Task: estimate the r2SCAN+rVV10 result for ilmenite-type ZnSnO3 in R-3 (+1.2% uniaxial strain along [0001]).
Answer: V/N 11.4 Å³/atom